Relaxed structures from a DFT study of Mo on Si's site at the 90° Shockley partial in Si (Fd-3m)

They can include metastable forms and reference structures, such as a clean host or a free molecule. Learned potentials proposed many of the starting structures, and made any amorphous part.

The defect in the dipole's cell (MoSi575), relaxed in r2SCAN:
576
Lattice="18.8433 -18.9121 -0.0004 21.0148 18.9121 -0.0003 0 0 15.3992" pbc="T T T"
Si 16.461 -12.983 0.039
Si 23.082 -12.992 0.046
Si 18.675 -12.198 0.037
Si 25.256 -12.159 0.041
Si 11.934 -9.838 0.027
Si 18.643 -9.837 -0.002
Si 7.473 -6.647 0.047
Si 9.705 -5.781 0.045
Si 30.74 3.397 0.043
Si 30.726 5.81 0.031
Si 32.956 6.676 0.039
Si 26.258 9.056 0.005
Si 21.786 9.852 0
Si 28.494 9.867 0.027
Si 15.166 12.17 0.03
Si 21.751 12.213 0.035
Si 17.34 13 0.033
Si 23.965 13.002 0.046
Si 21.003 -16.15 0.095
Si 16.561 -15.343 0.075
Si 9.695 -3.366 0.067
Si 31.832 -2.934 0.073
Si 5.062 -2.746 0.104
Si 35.368 2.766 0.078
Si 8.647 2.896 0.13
Si 4.337 3.568 0.1
Si 17.239 15.351 0.08
Si 23.865 15.361 0.086
Si 19.415 16.162 0.086
Si 37.953 -0.39 0.157
Si 2.471 0.404 0.181
Si 35.705 0.409 0.193
Si 31.477 -0.645 0.35
Si 4.73 -0.391 0.255
Si 9.087 0.618 0.533
Si 29.296 -0.616 1.312
Si 11.359 0.627 1.427
Si 15.756 -0.394 1.698
Si 26.445 -3.572 1.826
Si 13.153 -3.468 1.826
Si 19.92 -3.536 1.843
Si 15.456 -2.738 1.825
Si 22.163 -2.731 1.844
Si 22.505 -0.388 1.809
Si 18.021 0.396 1.766
Si 24.82 0.376 1.809
Si 18.296 2.745 1.824
Si 11.777 2.909 1.788
Si 20.534 3.548 1.84
Si 13.992 3.595 1.808
Si 14.054 5.934 1.848
Si 15.301 -9.829 1.926
Si 21.95 -9.842 1.923
Si 28.52 -9.799 1.874
Si 17.532 -9.048 1.918
Si 24.146 -9.035 1.915
Si 30.73 -6.778 1.875
Si 17.568 -6.685 1.88
Si 24.172 -6.689 1.879
Si 19.802 -5.895 1.877
Si 26.379 -5.914 1.857
Si 13.089 -5.848 1.879
Si 28.647 -2.841 1.863
Si 25.011 2.733 1.853
Si 27.308 3.458 1.865
Si 20.637 5.908 1.873
Si 27.354 5.853 1.893
Si 29.604 6.646 1.945
Si 16.26 6.704 1.87
Si 22.871 6.698 1.884
Si 9.686 6.797 1.866
Si 16.28 9.049 1.907
Si 22.9 9.062 1.919
Si 11.901 9.815 1.874
Si 25.131 9.849 1.931
Si 18.476 9.855 1.916
Si 17.689 -16.14 2.012
Si 19.888 -15.348 2.013
Si 13.101 -13.003 1.968
Si 19.785 -12.992 1.969
Si 15.326 -12.199 1.959
Si 21.984 -12.197 1.965
Si 10.818 -9.015 1.953
Si 10.829 -6.612 1.957
Si 32.911 -5.976 1.962
Si 6.316 -5.882 1.979
Si 32.847 -3.646 2.029
Si 6.242 -3.51 2.017
Si 34.982 -2.76 2.011
Si 8.464 -2.646 2.028
Si 31.98 2.675 1.981
Si 5.436 2.769 2.035
Si 34.194 3.537 1.99
Si 7.566 3.659 2.042
Si 7.507 5.99 1.972
Si 29.611 9.047 1.95
Si 18.436 12.209 1.955
Si 25.105 12.221 1.965
Si 20.634 13.005 1.965
Si 20.527 15.361 2.007
Si 22.725 16.154 2.017
Si 1.399 -0.398 2.101
Si 34.653 -0.408 2.137
Si 39.002 0.411 2.09
Si 32.392 0.332 2.243
Si 5.799 0.422 2.205
Si 8.081 -0.31 2.392
Si 12.38 -0.302 3.421
Mo 28.524 0.313 3.427
Si 14.676 0.406 3.596
Si 12.028 -2.643 3.743
Si 26.032 -0.458 3.697
Si 19.102 -0.398 3.694
Si 21.363 0.405 3.702
Si 15.003 2.75 3.724
Si 17.226 3.54 3.75
Si 10.774 3.757 3.739
Si 18.639 -9.842 3.849
Si 25.224 -9.828 3.845
Si 20.854 -9.051 3.843
Si 27.42 -9.051 3.801
Si 14.179 -9.034 3.847
Si 14.205 -6.656 3.809
Si 20.889 -6.692 3.806
Si 27.419 -6.731 3.788
Si 29.634 -6.048 3.793
Si 16.46 -5.895 3.799
Si 23.105 -5.893 3.802
Si 29.639 -3.741 3.781
Si 16.561 -3.534 3.756
Si 23.219 -3.538 3.774
Si 25.444 -2.754 3.761
Si 18.824 -2.748 3.758
Si 28.491 2.726 3.83
Si 21.625 2.757 3.76
Si 23.889 3.543 3.766
Si 17.327 5.897 3.789
Si 23.979 5.907 3.805
Si 10.78 6.061 3.778
Si 12.999 6.739 3.777
Si 19.542 6.699 3.801
Si 26.232 6.677 3.814
Si 13 9.059 3.797
Si 19.571 9.058 3.836
Si 26.259 9.06 3.85
Si 15.195 9.838 3.836
Si 21.786 9.851 3.847
Si 21.003 -16.152 3.946
Si 16.546 -15.349 3.929
Si 16.453 -12.988 3.891
Si 23.081 -12.994 3.896
Si 18.669 -12.202 3.888
Si 25.254 -12.162 3.891
Si 11.941 -9.825 3.877
Si 7.475 -6.649 3.898
Si 9.707 -5.782 3.895
Si 9.697 -3.366 3.916
Si 31.723 -2.789 3.91
Si 35.347 2.759 3.936
Si 30.797 3.455 3.886
Si 4.337 3.566 3.95
Si 30.746 5.851 3.876
Si 32.971 6.696 3.889
Si 28.496 9.864 3.878
Si 15.16 12.173 3.879
Si 21.751 12.212 3.884
Si 17.334 13.003 3.884
Si 23.966 13.001 3.894
Si 17.231 15.356 3.93
Si 23.865 15.361 3.935
Si 19.408 16.163 3.938
Si 5.062 -2.746 3.954
Si 30.992 -0.51 4.014
Si 37.925 -0.393 4.021
Si 2.471 0.403 4.033
Si 8.648 2.896 3.979
Si 4.731 -0.391 4.106
Si 35.659 0.4 4.067
Si 9.091 0.618 4.383
Si 11.363 0.628 5.276
Si 28.63 -0.682 5.503
Si 15.754 -0.393 5.546
Si 24.725 0.373 5.541
Si 22.444 -0.388 5.614
Si 18.019 0.395 5.611
Si 11.779 2.91 5.637
Si 28.519 -9.801 5.723
Si 30.731 -6.795 5.719
Si 17.561 -6.691 5.73
Si 24.155 -6.708 5.734
Si 26.362 -5.954 5.721
Si 19.795 -5.901 5.725
Si 13.088 -5.848 5.729
Si 26.419 -3.621 5.7
Si 13.153 -3.468 5.676
Si 19.906 -3.541 5.688
Si 28.656 -2.992 5.745
Si 15.456 -2.738 5.674
Si 22.143 -2.736 5.685
Si 18.294 2.744 5.671
Si 24.992 2.729 5.678
Si 20.531 3.549 5.685
Si 27.275 3.514 5.713
Si 13.994 3.595 5.657
Si 14.055 5.933 5.697
Si 20.636 5.908 5.721
Si 27.34 5.889 5.746
Si 16.261 6.703 5.718
Si 22.869 6.7 5.731
Si 9.686 6.795 5.715
Si 11.903 9.802 5.722
Si 13.083 -13.018 5.821
Si 19.782 -12.996 5.818
Si 15.312 -12.211 5.811
Si 21.98 -12.204 5.815
Si 21.942 -9.851 5.773
Si 15.293 -9.838 5.777
Si 17.525 -9.055 5.769
Si 24.139 -9.05 5.768
Si 10.818 -9.015 5.805
Si 10.829 -6.612 5.809
Si 6.317 -5.882 5.828
Si 32.891 -5.944 5.788
Si 32.81 -3.598 5.826
Si 34.956 -2.752 5.85
Si 31.929 2.659 5.846
Si 34.161 3.517 5.849
Si 7.507 5.988 5.822
Si 29.604 6.642 5.8
Si 16.28 9.048 5.754
Si 29.613 9.045 5.805
Si 22.9 9.064 5.767
Si 18.476 9.855 5.765
Si 25.131 9.851 5.778
Si 18.435 12.21 5.802
Si 25.105 12.222 5.813
Si 20.634 13.003 5.812
Si 17.687 -16.143 5.86
Si 19.885 -15.352 5.861
Si 6.243 -3.51 5.865
Si 8.466 -2.646 5.877
Si 1.397 -0.4 5.95
Si 34.464 -0.424 5.943
Si 38.999 0.409 5.936
Si 5.436 2.768 5.885
Si 7.567 3.657 5.892
Si 20.526 15.359 5.853
Si 22.724 16.153 5.866
Si 32.085 0.274 5.998
Si 5.802 0.421 6.054
Si 8.084 -0.31 6.241
Si 12.381 -0.302 7.272
Si 14.677 0.407 7.447
Si 19.096 -0.399 7.542
Si 25.619 -0.409 7.538
Si 27.847 0.347 7.462
Si 21.356 0.407 7.547
Si 27.421 -6.751 7.647
Si 16.455 -5.9 7.649
Si 16.557 -3.537 7.606
Si 23.185 -3.545 7.62
Si 25.402 -2.763 7.612
Si 18.819 -2.75 7.609
Si 12.028 -2.642 7.593
Si 28.369 2.671 7.628
Si 15.003 2.75 7.574
Si 21.619 2.758 7.607
Si 17.227 3.538 7.599
Si 23.882 3.542 7.607
Si 10.776 3.756 7.588
Si 17.328 5.894 7.636
Si 10.781 6.061 7.628
Si 13.001 6.737 7.628
Si 19.542 6.698 7.649
Si 13.002 9.056 7.648
Si 16.448 -12.993 7.74
Si 23.08 -12.997 7.746
Si 18.665 -12.207 7.737
Si 25.253 -12.167 7.742
Si 11.928 -9.845 7.728
Si 18.634 -9.847 7.699
Si 25.222 -9.835 7.697
Si 20.848 -9.056 7.693
Si 27.42 -9.067 7.655
Si 14.168 -9.046 7.697
Si 14.199 -6.664 7.659
Si 20.877 -6.698 7.657
Si 7.475 -6.648 7.748
Si 29.647 -6.102 7.654
Si 23.089 -5.899 7.654
Si 9.707 -5.781 7.745
Si 29.666 -3.809 7.672
Si 30.714 3.379 7.75
Si 30.71 5.799 7.738
Si 23.976 5.908 7.65
Si 26.224 6.693 7.672
Si 32.944 6.666 7.742
Si 19.571 9.058 7.684
Si 26.254 9.071 7.704
Si 15.192 9.848 7.675
Si 21.786 9.851 7.696
Si 28.495 9.866 7.729
Si 15.152 12.188 7.707
Si 21.751 12.212 7.731
Si 17.33 13.008 7.727
Si 23.966 13 7.742
Si 21.002 -16.153 7.793
Si 16.541 -15.354 7.775
Si 9.697 -3.366 7.767
Si 31.768 -2.879 7.803
Si 5.064 -2.747 7.802
Si 37.876 -0.396 7.835
Si 35.34 2.755 7.778
Si 8.649 2.895 7.829
Si 4.336 3.564 7.799
Si 17.222 15.361 7.769
Si 23.867 15.36 7.782
Si 19.4 16.164 7.777
Si 2.475 0.402 7.877
Si 35.582 0.387 7.857
Si 4.734 -0.392 7.953
Si 31.252 -0.602 8.121
Si 9.093 0.617 8.234
Si 11.366 0.628 9.127
Si 29.039 -0.641 9.161
Si 15.755 -0.394 9.398
Si 26.42 -3.605 9.536
Si 13.153 -3.469 9.526
Si 19.896 -3.544 9.543
Si 28.632 -2.919 9.531
Si 15.455 -2.739 9.525
Si 22.129 -2.74 9.543
Si 22.373 -0.387 9.499
Si 18.02 0.395 9.465
Si 24.609 0.416 9.477
Si 18.293 2.745 9.522
Si 24.962 2.758 9.543
Si 11.78 2.909 9.488
Si 20.53 3.549 9.537
Si 13.995 3.595 9.509
Si 14.056 5.934 9.549
Si 15.293 -9.837 9.626
Si 21.943 -9.85 9.623
Si 28.522 -9.808 9.577
Si 17.525 -9.055 9.619
Si 24.139 -9.047 9.617
Si 30.744 -6.812 9.586
Si 17.558 -6.692 9.581
Si 24.158 -6.704 9.581
Si 19.789 -5.903 9.577
Si 26.364 -5.941 9.564
Si 13.087 -5.85 9.579
Si 27.259 3.504 9.555
Si 20.634 5.908 9.571
Si 27.333 5.881 9.594
Si 16.262 6.704 9.563
Si 22.867 6.699 9.581
Si 9.687 6.79 9.568
Si 16.28 9.049 9.594
Si 22.898 9.063 9.617
Si 11.908 9.789 9.581
Si 18.476 9.854 9.612
Si 25.127 9.856 9.632
Si 18.435 12.209 9.646
Si 17.685 -16.143 9.705
Si 19.884 -15.352 9.709
Si 13.088 -13.014 9.67
Si 19.781 -12.997 9.667
Si 15.315 -12.208 9.659
Si 21.98 -12.204 9.664
Si 10.815 -9.019 9.654
Si 10.828 -6.614 9.658
Si 32.915 -5.981 9.651
Si 6.316 -5.881 9.678
Si 32.857 -3.648 9.709
Si 6.243 -3.51 9.715
Si 34.984 -2.758 9.713
Si 8.465 -2.646 9.727
Si 31.95 2.665 9.7
Si 5.437 2.767 9.734
Si 34.173 3.526 9.695
Si 7.567 3.656 9.742
Si 7.507 5.986 9.673
Si 29.594 6.638 9.653
Si 29.61 9.042 9.655
Si 25.103 12.225 9.664
Si 20.633 13.004 9.658
Si 20.525 15.361 9.695
Si 22.723 16.152 9.709
Si 1.385 -0.401 9.78
Si 34.589 -0.413 9.847
Si 38.98 0.405 9.754
Si 5.802 0.421 9.903
Si 32.303 0.316 9.982
Si 8.084 -0.31 10.091
Si 12.384 -0.302 11.124
Si 28.046 0.318 11.145
Si 25.754 -0.398 11.332
Si 14.682 0.406 11.302
Si 25.425 -2.742 11.45
Si 12.029 -2.643 11.443
Si 19.078 -0.398 11.41
Si 21.325 0.412 11.431
Si 15.005 2.75 11.426
Si 10.775 3.754 11.439
Si 18.639 -9.841 11.548
Si 25.225 -9.83 11.545
Si 27.422 -9.057 11.503
Si 14.17 -9.044 11.547
Si 20.853 -9.049 11.543
Si 14.199 -6.663 11.509
Si 20.885 -6.691 11.506
Si 27.424 -6.738 11.491
Si 29.642 -6.059 11.49
Si 16.454 -5.9 11.501
Si 23.099 -5.889 11.501
Si 29.652 -3.755 11.472
Si 16.554 -3.537 11.459
Si 23.203 -3.533 11.468
Si 18.814 -2.75 11.464
Si 28.4 2.662 11.452
Si 21.609 2.762 11.466
Si 17.228 3.54 11.452
Si 23.869 3.554 11.476
Si 17.327 5.898 11.488
Si 23.97 5.916 11.508
Si 10.782 6.058 11.481
Si 13.001 6.734 11.483
Si 19.544 6.697 11.502
Si 26.222 6.69 11.521
Si 13.004 9.054 11.508
Si 19.571 9.057 11.535
Si 15.203 9.825 11.528
Si 21.786 9.849 11.547
Si 21.002 -16.153 11.641
Si 16.553 -15.345 11.624
Si 16.456 -12.986 11.589
Si 23.081 -12.995 11.595
Si 18.671 -12.201 11.586
Si 25.254 -12.164 11.591
Si 11.931 -9.843 11.577
Si 7.474 -6.648 11.598
Si 9.706 -5.781 11.595
Si 9.697 -3.366 11.617
Si 31.782 -2.894 11.648
Si 35.357 2.764 11.629
Si 30.73 3.389 11.596
Si 4.336 3.565 11.647
Si 30.719 5.805 11.586
Si 32.95 6.671 11.59
Si 26.253 9.068 11.554
Si 28.494 9.866 11.579
Si 15.174 12.156 11.563
Si 21.749 12.211 11.581
Si 17.343 12.999 11.58
Si 23.964 13.001 11.594
Si 17.248 15.351 11.623
Si 23.863 15.361 11.632
Si 19.421 16.162 11.63
Si 5.061 -2.746 11.651
Si 37.944 -0.392 11.699
Si 2.463 0.401 11.717
Si 35.694 0.407 11.733
Si 8.648 2.895 11.68
Si 4.725 -0.392 11.797
Si 31.332 -0.611 11.992
Si 9.091 0.617 12.083
Si 29.091 -0.61 12.979
Si 11.363 0.627 12.977
Si 15.756 -0.394 13.258
Si 22.438 -0.386 13.334
Si 18.021 0.396 13.334
Si 24.706 0.403 13.294
Si 11.779 2.908 13.339
Si 28.521 -9.802 13.425
Si 30.734 -6.778 13.43
Si 17.563 -6.688 13.43
Si 24.168 -6.693 13.429
Si 19.797 -5.898 13.427
Si 26.374 -5.922 13.409
Si 13.088 -5.849 13.43
Si 26.446 -3.582 13.378
Si 13.153 -3.469 13.378
Si 19.908 -3.539 13.392
Si 28.661 -2.886 13.371
Si 15.455 -2.739 13.379
Si 22.145 -2.734 13.389
Si 18.293 2.746 13.378
Si 24.985 2.751 13.387
Si 20.531 3.548 13.398
Si 27.282 3.491 13.388
Si 13.995 3.593 13.36
Si 14.057 5.931 13.402
Si 20.635 5.908 13.427
Si 27.342 5.871 13.434
Si 16.262 6.703 13.419
Si 22.869 6.698 13.441
Si 9.686 6.794 13.416
Si 11.901 9.814 13.428
Si 13.097 -13.007 13.518
Si 19.787 -12.992 13.517
Si 15.323 -12.202 13.509
Si 21.984 -12.198 13.513
Si 15.298 -9.832 13.476
Si 21.949 -9.843 13.472
Si 17.529 -9.05 13.468
Si 10.816 -9.017 13.503
Si 24.145 -9.037 13.465
Si 10.829 -6.613 13.508
Si 32.926 -6.005 13.492
Si 6.314 -5.88 13.527
Si 32.883 -3.684 13.538
Si 31.968 2.673 13.547
Si 34.187 3.535 13.545
Si 7.507 5.989 13.522
Si 29.599 6.64 13.5
Si 16.282 9.047 13.455
Si 29.611 9.044 13.503
Si 22.898 9.063 13.471
Si 18.478 9.852 13.465
Si 25.129 9.85 13.485
Si 18.44 12.206 13.502
Si 25.103 12.222 13.516
Si 20.637 13.003 13.512
Si 17.695 -16.139 13.556
Si 19.892 -15.348 13.559
Si 6.24 -3.509 13.565
Si 34.998 -2.762 13.554
Si 8.463 -2.646 13.577
Si 1.406 -0.399 13.642
Si 39.015 0.413 13.623
Si 5.434 2.768 13.584
Si 7.565 3.657 13.591
Si 20.53 15.359 13.553
Si 22.727 16.153 13.565
Si 34.656 -0.408 13.68
Si 32.397 0.333 13.804
Si 5.794 0.421 13.75
Si 8.078 -0.31 13.939
Si 12.377 -0.303 14.973
Si 28.092 0.334 14.978
Si 25.803 -0.39 15.196
Si 14.672 0.406 15.151
Si 27.429 -6.728 15.337
Si 29.638 -6.024 15.346
Si 23.106 -5.882 15.349
Si 29.663 -3.707 15.335
Si 16.563 -3.534 15.309
Si 23.217 -3.525 15.316
Si 18.828 -2.747 15.315
Si 25.441 -2.731 15.293
Si 12.026 -2.643 15.293
Si 19.122 -0.398 15.262
Si 21.397 0.402 15.284
Si 15.002 2.748 15.277
Si 28.413 2.673 15.303
Si 21.631 2.756 15.317
Si 17.225 3.54 15.304
Si 23.896 3.532 15.331
Si 10.774 3.756 15.288
Si 17.327 5.897 15.341
Si 10.78 6.061 15.329
Si 12.999 6.741 15.329
Si 25.228 -9.825 15.394
Si 14.174 -9.04 15.396
Si 20.857 -9.045 15.392
Si 27.424 -9.049 15.351
Si 14.203 -6.66 15.359
Si 20.891 -6.686 15.355
Si 16.459 -5.897 15.35
Si 23.982 5.9 15.36
Si 19.542 6.7 15.353
Si 26.235 6.67 15.372
Si 13.001 9.062 15.351
Si 19.571 9.058 15.388
Si 15.198 9.836 15.386
